DFT results

Crystal  Space group  Case  Functional  Result
zinc oxide  P4<sub>2</sub>/mmc, no. 131  -  DFT-PBE  average nearest-neighbour interatomic distance 2.030 Å; a-axis length 3.028 Å; lattice parameter c 5.410 Å; mean bond length between the Zn site and its 4 nearest neighbours 2.030 Å
Ba2RuPbO6  P4/mmm  +2.4% uniaxial strain along [100]  SevenNet-0 (machine-learned potential)  E<sub>strained</sub> − E<sub>unstrained</sub> 3.855 meV per atom; uniaxial stress (tension positive) 3.311 GPa
tetragonal lead titanate  -  +1% (001) biaxial strain  DFT-PBEsol  E<sub>strained</sub> − E<sub>unstrained</sub> 1.301 meV per atom; mean in-plane stress σ<sub>∥</sub> (positive = tensile) 1.674 GPa
Mg<sub>3</sub>Zn<sub>3</sub>S<sub>5</sub>Se  P3m1, no. 156  -  DFT-r2SCAN  electron effective mass m* 0.22 m_0